Simulation summary

According to r2SCAN+rVV10, the reaction O-Co(iPr-amd)* + H2O + H2O → O-Co(OH)* + HiPr-amd + H2O (co-reactant's ligand exchange; following O-H* + Co(iPr-amd)2 → O-Co(iPr-amd)* + HiPr-amd; the grafted Co is bonded to one O and one OH of the surface; iPr-amd = N,N'-diisopropylacetamidinato) on α-cristobalite SiO2(101) terminated by 4.9 non-geminal single silanol groups per nm² (surface cell area 1.63 nm²) (remark: the reference surface isn't in its lowest form; the reference surface relaxed to a lower form) has a ΔE_ZPE of the intrinsic activation barrier (adsorbed state → TS) of -0.17 eV, a ZPE contribution to the saddle-point energy relative to the separated reactants of 0.03 eV, a zero-point correction to the co-adsorption energy of both molecules before reaction of 0.21 eV and a zero-point correction to ΔE_rxn, from the separated reactants to the separated products of 0.09 eV.